DFT results

According to r2SCAN+U+rVV10, with HSE06's ε∞, rhombohedral BiFeO3 in R3c has a highest zone-centre vibrational frequency including the LO shift of 663 cm-1.
At the r2SCAN+U, with HSE06's ε∞ level, Ta₂SnCoO₈ in Immm, #71 shows a highest zone-centre vibrational frequency including the LO shift of 833 cm-1 and a static birefringence of 6.34.
At the r2SCAN+U, with HSE06's ε∞ level, TiMnGeO₅ in Pnma, #62 shows a highest zone-centre vibrational frequency including the LO shift of 972 cm-1 and a static birefringence of 0.61.
According to r2SCAN+U, with HSE06's ε∞, WFe₂O₆ in P4₂/mnm, #136 has a highest zone-centre vibrational frequency including the LO shift of 851 cm-1 and a static birefringence of 0.32.
According to r2SCAN+U, with HSE06's ε∞, triclinic NiBiO₃ has a highest zone-centre vibrational frequency including the LO shift of 589 cm-1 and a refractive index for light polarised along the slowest principal axis of 2.65.
According to r2SCAN+U, with HSE06's ε∞, VBiO₃ in P2₁/c, #14 has a highest zone-centre vibrational frequency including the LO shift of 650 cm-1 and a refractive index for light polarised along the slowest principal axis of 2.58.
At the r2SCAN+U, with HSE06's ε∞ level, h-FeYO₃ in P6₃cm, #185 shows a highest zone-centre vibrational frequency including the LO shift of 733 cm-1.
At the r2SCAN+U, with HSE06's ε∞ level, Sn₂Ti₅Cu₇Na₁₄O₂₈ in P1̄, #2 shows a highest zone-centre vibrational frequency including the LO shift of 677 cm-1 and a static birefringence of 2.78.
According to r2SCAN, with HSE06's ε∞, monoclinic Gd₂O₃ has a highest zone-centre vibrational frequency including the LO shift of 616 cm-1.
At the r2SCAN+U, with HSE06's ε∞ level, VRh₁₁O₁₈ in P3, #143 shows a highest zone-centre vibrational frequency including the LO shift of 655 cm-1.
According to r2SCAN+U, with HSE06's ε∞, ZrCuNa₂O₄ in C2/m, #12 has a highest zone-centre vibrational frequency including the LO shift of 644 cm-1 and a static birefringence of 1.85.
According to r2SCAN+rVV10, with HSE06's ε∞, Mn₆Sb₂S₉ in P3̄1m, #162 has a highest zone-centre vibrational frequency including the LO shift of 307 cm-1 and a refractive index for light polarised along the slowest principal axis of 3.14.